DFT results

According to HSE06, VBr2 in R-3m has a calculated band gap of 4.07 eV.
At the r2SCAN level, monoclinic Ti$_{3}$La$_{2}$Tl$_{2}$O$_{10}$ in C2/m, #12 shows an elastic shear modulus of 28 GPa and a Young's modulus (Y) of 74 GPa.
According to r2SCAN, monoclinic Hf$_{4}$Lu$_{2}$O$_{11}$ in Cm, #8 has a r2SCAN high-frequency relative permittivity of 4.40.
According to GW (G₀W₀@r²SCAN), NaCaSb in F-43m (start: r²SCAN) has a calculated band gap of 2.73 eV.